Computed values

[scalar-relativistic r²SCAN] an isolated pair of neutral Ca and Mo atoms, lowest electronic state found, spin-unrestricted (remark: spin-contaminated, so the true ground state's may differ): net number of unpaired spins (0.25 Å apart) = 2, net number of unpaired spins (1.3 Å apart) = 0.00, net number of unpaired spins (1.4 Å apart) = 0.00, net number of unpaired spins (1.5 Å apart) = 0.00, net number of unpaired spins (1.6 Å apart) = 0.00, net number of unpaired spins (1.8 Å apart) = 0.00
[scalar-relativistic LDA] pair of neutral Al and W atoms in vacuum, lowest electronic state found, spin-unrestricted (remark: unlike r2SCAN's): net number of unpaired spins (1.1 Å apart) = 1
[scalar-relativistic r²SCAN] pair of neutral Ne and Sb atoms in vacuum, lowest electronic state found, spin-unrestricted: net number of unpaired spins (0.5 Å apart) = 1, net number of unpaired spins (0.6 Å apart) = 1, net number of unpaired spins (0.7 Å apart) = 1, net number of unpaired spins (0.8 Å apart) = 1, net number of unpaired spins (0.9 Å apart) = 1, net number of unpaired spins (1 Å apart) = 1
[scalar-relativistic CCSD(T)] pair of neutral Sb and Ta atoms in vacuum, lowest electronic state found, spin-unrestricted (remark: unlike r2SCAN's): net number of unpaired spins (1.1 Å apart) = 0.00, net number of unpaired spins (2 Å apart) = 0.00, net number of unpaired spins (2.2 Å apart) = 0.00, net number of unpaired spins (2.4 Å apart) = 0.00
[scalar-relativistic r²SCAN] an isolated pair of neutral H and He atoms, lowest electronic state found, spin-unrestricted: net number of unpaired spins (2 Å apart) = 1, net number of unpaired spins (2.2 Å apart) = 1
[scalar-relativistic CCSD(T)] pair of neutral N and Sc atoms in vacuum, lowest electronic state found, spin-unrestricted (remark: unlike r2SCAN's): net number of unpaired spins (0.125 Å apart) = 2, net number of unpaired spins (0.15 Å apart) = 2, net number of unpaired spins (0.2 Å apart) = 2, net number of unpaired spins (0.25 Å apart) = 2, net number of unpaired spins (0.3 Å apart) = 2, net number of unpaired spins (0.35 Å apart) = 2
[scalar-relativistic LDA] pair of neutral La and Pt atoms in vacuum, lowest electronic state found, spin-unrestricted (remark: unlike r2SCAN's): net number of unpaired spins (0.45 Å apart) = 1, net number of unpaired spins (0.7 Å apart) = 3, net number of unpaired spins (0.8 Å apart) = 3
[scalar-relativistic r²SCAN] pair of neutral Cl and Ni atoms in vacuum, lowest electronic state found, spin-unrestricted: net number of unpaired spins (1.8 Å apart) = 1
[scalar-relativistic LDA] an isolated pair of neutral Mg and Ge atoms, lowest electronic state found, spin-unrestricted (remark: unlike r2SCAN's): net number of unpaired spins (0.9 Å apart) = 0.00
[scalar-relativistic MP2] pair of neutral Ru and Sb atoms in vacuum, lowest electronic state found, spin-unrestricted (remark: unlike r2SCAN's): net number of unpaired spins (1.2 Å apart) = 1
[scalar-relativistic ωB97M-V] pair of neutral K and Kr atoms in vacuum, lowest electronic state found, spin-unrestricted (remark: unlike r2SCAN's): net number of unpaired spins (1.1 Å apart) = 1
[scalar-relativistic r²SCAN] an isolated pair of neutral Cr and Zr atoms, lowest electronic state found, spin-unrestricted: net number of unpaired spins (0.25 Å apart) = 2, net number of unpaired spins (0.35 Å apart) = 4, net number of unpaired spins (0.4 Å apart) = 4, net number of unpaired spins (0.45 Å apart) = 2, net number of unpaired spins (0.5 Å apart) = 0.00, net number of unpaired spins (0.6 Å apart) = 0.00